| formula | system | functional | remark | absolute height of the 1st of 5 peaks in the oxygen K-edge absorption spectrum [Mb] | O K-edge XANES peak height (absolute cross section, 2nd of 5 peaks) [Mb] | O K-edge XAS peak height (absolute cross section, 3rd of 5 peaks) [Mb] | photoabsorption cross-section σ at O K-edge peak 4 of 5 [Mb] | photoabsorption cross-section σ at O K-edge peak 5 of 5 [Mb] |
|---|---|---|---|---|---|---|---|---|
| am-InGaZnO<sub>4</sub> | O atom (neighbours Zn at 1.98 Å (which has 4 O), In at 2.09 Å (5 O), In at 2.16 Å (5 O), In at 2.16 Å (5 O)), quenched, defect-free, sample ID 1, 1 eV broadening applied, energy calibrant: measured ZnO peak | r2SCAN with half a core hole | not checked against measurements; a learned potential made the glass | 0.93 | 1.00 | 0.82 | 0.75 | 0.46 |